BEEF-vdW predicts that a neutral H interstitial defect in hexagonal Zr3PdAu2Zn3 (P-62m, #189) (supercell size: 27 atoms) has a DOS within ~0.4 eV of EF of 0.659 states/eV per atom. r²SCAN predicts that a Co substitutional on Cu in tetragonal BaCuPS4 (I-4, #82) (substitution level 1/4) (remark: doubtful: the run may have ended in a false, metastable or unconverged electronic or spin state) has a mean dopant–neighbour distance over the 4 closest atoms of 2.238 angstrom. MS-PBEl predicts that a Mo substitutional on Cr (9-fold site) in orthorhombic Cr5B2P (Fmmm, #69) (substitution level 1/20) (remark: doubtful: it includes the strain energy of another functional's geometry) has a substitution energy of 0.0 eV. PET-OMAD-S (machine-learned potential) predicts that Ga substituting for Au (site 1 of 4) in Mg2Au9Zn (P4/mmm) (1 in 18) has a substitution energy of 0.0 eV.